Calculated properties

| Compound | Space group | Theory | E_form [eV atom⁻¹] | experimental value |
|---|---|---|---|---|
| Cu6In2BiSb | P-6m2 | rSCAN | 0.2 | - |
| Al3Cu7 intermetallic | Cm | PET-OMat-S (machine-learned potential) | -0.1 | - |
| Mn2RuIn intermetallic | F-43m | GGA-PBEsol | 0.2 | - |
| PuH3 | P63/mmc | SevenNet-l3i5 (machine-learned potential) | -0.4 | PuH3 (phase not stated): formation enthalpy -33 kcal/mol (298 K) |